Calculated properties

Compound & System & Method & Remark & Result \\
\hline
hydroxyl-covered (0001) face of alpha-Al$_2$O$_3$ bearing 15.3 bridged OH groups per square nanometre & C atom (in a molecule with no bond to the surface; bonded to H, 2 C and Ru; one of 4 alike) of intact adsorbed tricarbonyl(1,3-cyclohexadiene)ruthenium, areal coverage of 0.73 per square nanometer & r2SCAN+rVV10 & - & bond distance R(C–H) 1.09 angstrom; length of the shortest carbon–carbon bond 1.43 angstrom; largest bond length d(C–C) 1.51 angstrom; bond distance R(C–Ru) 2.23 angstrom; Δz above the uppermost heavy atom of the adsorbate-free surface 4.3 angstrom \\
OH-terminated m-ZrO$_2$($\bar{1}$11) (4.5 bridging OH nm⁻²) & C atom (bonded to 3 H and C) of intact adsorbed MeCHO, areal coverage of 0.75 per square nanometer & r2SCAN+rVV10 & a bond of the surface opens & bond distance R(C–H) 1.09 angstrom; r(C-C) 1.51 angstrom; Δz above the uppermost heavy atom of the adsorbate-free surface 2.7 angstrom \\
beta-Ga$_2$O$_3$ (010) (clean surface) & C atom (in C6H16NSi; bonded to H, N and 2 C; C-N 1.52 Å, C-C 1.53 Å) of reacted SiH3(NiPr2) (split into C6H16NSi (on Ga and O) and H (on Ga)), areal coverage of 0.73 per square nanometer & r2SCAN+rVV10 & the surface is metastable, as it has a lower form; other products may be lower & bond distance R(C–H) 1.09 angstrom; Δz above the uppermost heavy atom of the adsorbate-free surface 2.7 angstrom \\
adsorbate-free Cu (100) facet & C atom (in CH3In; bonded to 3 H and In) of reacted InMe3 (split into CH3In (on Cu) and 2 × CH3 (on Cu)), areal coverage of 0.99 per square nanometer & r2SCAN+rVV10 & other products may be lower & bond distance R(C–H) 1.09 angstrom; bond distance R(C–In) 2.16 angstrom; Δz above the uppermost heavy atom of the adsorbate-free surface 4.1 angstrom \\